Simulation summary

crystal, symmetry, case, theory, remark, result, measured
LaBiAl2O6, #121, fixed LaYAl2O6 cell, DFT-PBE, -, computed direct band gap 2.753 eV, -
L12 Pt3Zn, -, fixed Pt3Ag cell, DFT-PBEsol, -, electronic density of states near the Fermi level (within about 0.2 eV) 0.981 states/eV per atom; modulus of rigidity (Hill average) 65.06 GPa; VRH Young's modulus 175.1 GPa; stiffness matrix element C11 246.7 GPa; stiffness matrix element C12 160.9 GPa; stiffness matrix element C44 86.02 GPa, -
SnSi6Ge7, #160, "uniaxial [0001] strain of +2%, laterally clamped", DFT-PBEsol, -, strain-induced change in total energy 4.195 meV atom⁻¹; uniaxial stress (tension positive) 3.078 GPa, -
SnO2, #180, under an applied pressure of 6 GPa, DFT-PBE, -, computed direct band gap 1.795 eV, SnO2 (P42/mnm): band gap 3.6 eV (n-type)
ScAlN2, #187, -, LAK, -, computed direct band gap 2.479 eV, -
Ti3MoN2, #44, -, MACE-MPA-0 (machine-learned potential), -, mean atomic volume 12.5 Å³ per atom, -
Pt2CdCoO4, P2/m, -, DFT (LDA), doubtful: it includes the strain energy of another functional's geometry, ΔEf -0.91 eV atom⁻¹, -
VNbO4, #44, -, SevenNet-l3i5 (machine-learned potential), -, mean atomic volume 19.1 Å³ per atom, -